When CdSnSSe (R3̄m, No. 166) is calculated with LDA (remark: doubtful: it includes the strain energy of another functional's geometry), the formation energy is -0.45 eV/atom.
When ZrGe₄SiN₈ (R3m, No. 160) is calculated with SCAN+rVV10, the formation energy is -0.44 eV/atom.
We ran PBEsol on Au2AgInSb (P3m1) and found that its formation energy is -0.02 eV/atom.
When Au₂HPS₄ (P1, No. 1) is calculated with HSE06, the formation energy is -0.18 eV/atom.
When LaNiAs (I4₁md, No. 109) is calculated with MS-PBEl, the formation energy is -1.09 eV/atom.
When La3Au3SbP2H3 (R3) is calculated with r2SCAN, the formation energy is -0.89 eV/atom.
When Ba₂ScAgO₄ (P4/mmm, No. 123) is calculated with r2SCAN, the formation energy is -2.75 eV/atom.
We ran PBEsol on W₂RhCu (I4/mmm, No. 139) and found that its formation energy is 0.15 eV/atom.